formula; system; functional; remark; valence band maximum of the slab's upper half relative to vacuum [eV]; lowest empty level of the top half of the slab, measured from vacuum [eV]
AlN(0001) with 75% of the surface Al atoms terminated by NH₂ and 25% by NH₃, after replacement of 1.0 NH₂/nm² with Br; periodic surface cell, 1.00 nm² in area; HSE06//r2SCAN+rVV10; the polar slab has an unscreened field; -6.14; -1.10
restructured a-SiO₂ with F after adsorption of 5.5 HF molecules per nm²; periodic surface cell, 1.45 nm² in area; r2SCAN+rVV10; "a rebuilt layer, which a real surface needn't reach; one patch of a glass that a learned potential made"; -8.51; -2.33
initially bare bixbyite In2O3(111), after adsorbing 3.4 HF per nm²; 1.78 nm² cell; r2SCAN+rVV10; a rebuilt layer, which a real surface needn't reach; -6.91; -5.02
pristine GaN(10-10) after adsorption of 9.1 HF/nm²; periodic surface cell, 0.99 nm² in area; HSE06//r2SCAN+rVV10; a rebuilt layer, which a real surface needn't reach; -7.20; -2.72